La2Ni3 (space group Cmcm) / DFT-r2SCAN / average Bader charge of La: 1.28 e / average Bader charge of Ni: -0.85 e
cubic GaGeMo6 (space group Pm-3, cubic) / DFT-r2SCAN / average Bader charge of Mo: 0.15 e / average Bader charge of Ga: -0.26 e / average Bader charge of Ge: -0.65 e